{"compound": "PdMg2", "space_group": "P6222", "method": "EAM (force field)", "remark": "doubtful: it relaxed to a cell whose proportions differ from the given one's by over 8%", "elastic constant C44 [GPa]": 5.29, "Poisson's ratio (Hill average)": 0.407, "longitudinal speed of sound in a polycrystal [km/s]": 4.261, "transverse speed of sound in a polycrystal [km/s]": 1.690, "elastic Debye temperature [K]": 208.4}
{"compound": "InGaAlAs3", "space_group": "P3m1", "method": "PET-MAD-S 1.6 (machine-learned potential)", "elastic constant C44 [GPa]": 28.36}